formula	space group	case	functional	remark	orientationally averaged effective hole mass (harmonic average) [m_e]	observed
3C-CSi	F-43m, #216	-2.4% biaxial strain in the (001) plane	PBEsol	doubtful	0.501	unstrained CSi (3C, F-43m): hole mass = 0.45 m_e
calcite-type CCdO3	-	-	PBEsol	-	1.643	-
zinc-blende InP	F-43m, #216	-	RPBE+D3	-	0.127	hole mass = 0.56 m_e (300 K)
CuAu-ordered InGaP2	P-4m2	-	LDA	-	0.160	-